When Co₂Al₂Si (P-3m1) (under uniaxial strain of +2% in the [0001] direction, other dimensions fixed) is calculated with r²SCAN+rVV10, the computed band gap Eg is 0.00 eV.